Simulation summary

Formula & Symmetry & Functional & Volume [A^3/atom] \\
\hline
ordered LiTa$_{0.5}$Nb$_{0.5}$O$_{3}$ & R3, rhombohedral & DFT-PBE & 10.8 \\